First-principles data

SnHfS3 (space group Pnma, no. 62) by r2SCAN+rVV10 -> bulk over shear modulus 1.53, longitudinal sound speed 3.33 km/s, transverse sound speed 1.97 km/s, mean sound speed 2.18 km/s, Debye temperature 226 K, minimum lattice thermal conductivity 0.49 W/(m K)
Sc6RuIr5 (space group Cmmm) by r²SCAN (remark: metallic, and in good metals electrons carry most of the heat) -> bulk over shear modulus 2.01, longitudinal sound speed 5.13 km/s, transverse sound speed 2.80 km/s, mean sound speed 3.13 km/s, Debye temperature 366 K, minimum lattice thermal conductivity 0.92 W/(m K)
RuNiBa2O6 (space group Fm-3m, no. 225) by r2SCAN+U (remark: metallic, and in good metals electrons carry most of the heat) -> bulk over shear modulus 2.02, longitudinal sound speed 5.90 km/s, transverse sound speed 3.22 km/s, mean sound speed 3.59 km/s, Debye temperature 456 K, minimum lattice thermal conductivity 1.2 W/(m K)
AgNb2Se4 (space group P3m1) by r2SCAN+rVV10 (remark: metallic, and in good metals electrons carry most of the heat) -> bulk over shear modulus 2.19, longitudinal sound speed 3.67 km/s, transverse sound speed 1.96 km/s, mean sound speed 2.19 km/s, Debye temperature 235 K, minimum lattice thermal conductivity 0.55 W/(m K)
Ga2MgS4 (space group R-3m, no. 166) by r2SCAN+rVV10 -> bulk over shear modulus 1.77, longitudinal sound speed 4.75 km/s, transverse sound speed 2.70 km/s, mean sound speed 3.00 km/s, Debye temperature 325 K, minimum lattice thermal conductivity 0.75 W/(m K)
BiLa2O5 (space group C2, no. 5) by r²SCAN -> bulk over shear modulus 2.68, longitudinal sound speed 4.48 km/s, transverse sound speed 2.24 km/s, mean sound speed 2.51 km/s, Debye temperature 291 K, minimum lattice thermal conductivity 0.76 W/(m K)
VSb (space group Pnma) by r²SCAN -> bulk over shear modulus 1.44, longitudinal sound speed 4.73 km/s, transverse sound speed 2.84 km/s, mean sound speed 3.14 km/s, Debye temperature 341 K, minimum lattice thermal conductivity 0.77 W/(m K)
Al3Cu2Ca2 (space group C2/m, no. 12) by r²SCAN (remark: metallic, and in good metals electrons carry most of the heat) -> bulk over shear modulus 1.48, longitudinal sound speed 5.91 km/s, transverse sound speed 3.52 km/s, mean sound speed 3.90 km/s, Debye temperature 431 K, minimum lattice thermal conductivity 0.99 W/(m K)
Zn2Ni2Y (space group I4/mmm, no. 139) by r²SCAN (remark: metallic, and in good metals electrons carry most of the heat) -> bulk over shear modulus 3.59, longitudinal sound speed 4.67 km/s, transverse sound speed 2.11 km/s, mean sound speed 2.37 km/s, Debye temperature 282 K, minimum lattice thermal conductivity 0.79 W/(m K)
Mn4HfSc (space group F-43m, no. 216) by r²SCAN (remark: metallic, and in good metals electrons carry most of the heat) -> bulk over shear modulus 1.00, longitudinal sound speed 5.02 km/s, transverse sound speed 3.29 km/s, mean sound speed 3.60 km/s, Debye temperature 425 K, minimum lattice thermal conductivity 1.0 W/(m K)
Zn3La3Si (space group Imm2, no. 44) by r²SCAN (remark: metallic, and in good metals electrons carry most of the heat) -> bulk over shear modulus 2.15, longitudinal sound speed 3.83 km/s, transverse sound speed 2.05 km/s, mean sound speed 2.29 km/s, Debye temperature 231 K, minimum lattice thermal conductivity 0.51 W/(m K)
In2ScLa8 (space group Immm, no. 71) by r²SCAN (remark: metallic, and in good metals electrons carry most of the heat) -> bulk over shear modulus 2.54, longitudinal sound speed 2.95 km/s, transverse sound speed 1.50 km/s, mean sound speed 1.68 km/s, Debye temperature 154 K, minimum lattice thermal conductivity 0.31 W/(m K)
Au3Pd12Ge (space group P4/mmm, no. 123) by r²SCAN (remark: metallic, and in good metals electrons carry most of the heat) -> bulk over shear modulus 4.50, longitudinal sound speed 4.17 km/s, transverse sound speed 1.73 km/s, mean sound speed 1.96 km/s, Debye temperature 234 K, minimum lattice thermal conductivity 0.69 W/(m K)
ZrNiBi2O6 (space group P2_1/c, no. 14) by r2SCAN+U -> bulk over shear modulus 2.42, longitudinal sound speed 5.32 km/s, transverse sound speed 2.75 km/s, mean sound speed 3.08 km/s, Debye temperature 390 K, minimum lattice thermal conductivity 1.1 W/(m K)
SrBa2As (space group R3m, no. 160) by r2SCAN+rVV10 (remark: metallic, and in good metals electrons carry most of the heat) -> bulk over shear modulus 2.32, longitudinal sound speed 2.46 km/s, transverse sound speed 1.29 km/s, mean sound speed 1.44 km/s, Debye temperature 114 K, minimum lattice thermal conductivity 0.20 W/(m K)
Ag3LaP2S8 (space group C2/c, no. 15) by r²SCAN -> bulk over shear modulus 3.41, longitudinal sound speed 3.65 km/s, transverse sound speed 1.68 km/s, mean sound speed 1.89 km/s, Debye temperature 197 K, minimum lattice thermal conductivity 0.48 W/(m K)
Bi2Pb2Te4S (space group P-3m1, no. 164) by r2SCAN+rVV10 -> bulk over shear modulus 1.66, longitudinal sound speed 2.86 km/s, transverse sound speed 1.65 km/s, mean sound speed 1.83 km/s, Debye temperature 170 K, minimum lattice thermal conductivity 0.33 W/(m K)
InCuPtRh (space group F-43m, no. 216) by r²SCAN (remark: metallic, and in good metals electrons carry most of the heat) -> bulk over shear modulus 3.31, longitudinal sound speed 4.48 km/s, transverse sound speed 2.08 km/s, mean sound speed 2.34 km/s, Debye temperature 283 K, minimum lattice thermal conductivity 0.79 W/(m K)
Ga3Cu2Ba3 (space group C2/m, no. 12) by r²SCAN (remark: metallic, and in good metals electrons carry most of the heat) -> bulk over shear modulus 2.03, longitudinal sound speed 3.15 km/s, transverse sound speed 1.72 km/s, mean sound speed 1.92 km/s, Debye temperature 187 K, minimum lattice thermal conductivity 0.39 W/(m K)
Sm3Co2Ge3 (space group Cmcm) by r²SCAN (remark: metallic, and in good metals electrons carry most of the heat) -> bulk over shear modulus 1.61, longitudinal sound speed 4.49 km/s, transverse sound speed 2.62 km/s, mean sound speed 2.90 km/s, Debye temperature 318 K, minimum lattice thermal conductivity 0.73 W/(m K)
Ga8CoGd2 (space group P4/mmm, no. 123) by r²SCAN (remark: metallic, and in good metals electrons carry most of the heat) -> bulk over shear modulus 1.53, longitudinal sound speed 4.49 km/s, transverse sound speed 2.66 km/s, mean sound speed 2.94 km/s, Debye temperature 335 K, minimum lattice thermal conductivity 0.80 W/(m K)
TaAlO4 (space group I4_1md, no. 109) by r²SCAN -> bulk over shear modulus 1.84, longitudinal sound speed 7.50 km/s, transverse sound speed 4.21 km/s, mean sound speed 4.68 km/s, Debye temperature 641 K, minimum lattice thermal conductivity 1.9 W/(m K)
C22H18CdN8O8 (space group P-1, no. 2) by r2SCAN+rVV10 -> bulk over shear modulus 2.70, longitudinal sound speed 3.94 km/s, transverse sound speed 1.96 km/s, mean sound speed 2.20 km/s, Debye temperature 309 K, minimum lattice thermal conductivity 0.97 W/(m K)
YBa2S3 (space group C2/m, no. 12) by r2SCAN+rVV10 (remark: metallic, and in good metals electrons carry most of the heat) -> bulk over shear modulus 1.71, longitudinal sound speed 4.87 km/s, transverse sound speed 2.79 km/s, mean sound speed 3.10 km/s, Debye temperature 305 K, minimum lattice thermal conductivity 0.63 W/(m K)